First-principles data

At the ωB97X-D3(BJ) level, gaseous SnCl3(OSiMe3)⁻ (doublet, anion of: trichloro(trimethylsiloxo)tin) shows a shortest Sn–Cl bond length (central atom to ligand) of 2.402 Å, a maximum centre-to-ligand Sn–Cl distance of 2.516 Å, a r(Sn-O) of 1.967 Å, a smallest Cl–Sn–Cl bond angle of 102 deg, a ∠(Cl–Sn–Cl)_max of 150 deg and a minimum Cl-Sn-O angle of 95 deg.

According to ωB97X-D3(BJ), gaseous SnCl3(NC4H8) (name: trichloro(pyrrolidino)tin) has a shortest Sn–Cl bond length (central atom to ligand) of 2.287 Å, a maximum centre-to-ligand Sn–Cl distance of 2.302 Å, a r(Sn-N) of 1.976 Å, a smallest Cl–Sn–Cl bond angle of 107 deg, a ∠(Cl–Sn–Cl)_max of 110 deg and a minimum Cl-Sn-N angle of 110 deg.

At the ωB97X-D3(BJ) level, gaseous SnCl3(NMe2)⁻ (doublet, anion of: trichloro(dimethylamido)tin) shows a shortest Sn–Cl bond length (central atom to ligand) of 2.474 Å, a maximum centre-to-ligand Sn–Cl distance of 2.501 Å, a r(Sn-N) of 2.048 Å, a smallest Cl–Sn–Cl bond angle of 112 deg, a ∠(Cl–Sn–Cl)_max of 131 deg and a minimum Cl-Sn-N angle of 96 deg.

At the ωB97X-D3(BJ) level, gaseous SnCl3(dmae)⁻ (doublet, anion of: trichloro(2-dimethylaminoethoxo)tin) shows a shortest Sn–Cl bond length (central atom to ligand) of 2.420 Å, a maximum centre-to-ligand Sn–Cl distance of 2.552 Å, a r(Sn-O) of 2.000 Å, a r(Sn-N) of 2.654 Å, a smallest Cl–Sn–Cl bond angle of 96 deg and a ∠(Cl–Sn–Cl)_max of 160 deg.